Calculated properties

We ran r2SCAN+rVV10 on C substituting for N (next to 2 Nb, 1 Ti and 3 W) in TiNbW2N4 (Amm2) (1 in 12) and found that its substitution energy is 0.5 eV.
When In replacing Ga in Al₅Ga (P3̄m1) (1 in 4) is calculated with PBEsol+D3(BJ) (remark: doubtful: it includes the strain energy of another functional's geometry), the substitution energy is 0.5 eV.
When Cr replacing Ti in CuMoTiZr (F4̄3m) (1 in 8) is calculated with BEEF-vdW (remark: doubtful), the net spin moment of the cell is 3.024 μB.
We ran DFT-LDA on W replacing Co in AlCoMn₂ (F4̄3m) (25% W) (remark: doubtful: the moment doesn't fit the electron count, so bands are partly filled on this k-mesh) and found that its computed gap between filled and empty levels is 0.000 eV.